Simulation summary

Calculations on Fe₂Co₃Pt₃ in No. 115 (-1.6% isotropic strain within the (001) plane) with AM05 yield an average DOS within approximately ±0.2 eV of the Fermi level of 0.915 states/eV per atom, a spin polarisation near the Fermi level of -40.44 %, a largest local spin magnetic moment μ_spin of 2.896 μB, a ΔE vs. the undeformed cell of 6.340 meV/atom and a mean in-plane normal stress in the tension-positive convention of -5.199 GPa.
Calculations on LuYNi₂In in No. 38 (+1% isotropic strain within the (100) plane) with PBEsol yield an average DOS within approximately ±0.2 eV of the Fermi level of 0.543 states/eV per atom, a ΔE vs. the undeformed cell of 1.781 meV/atom and a mean in-plane normal stress in the tension-positive convention of 1.460 GPa.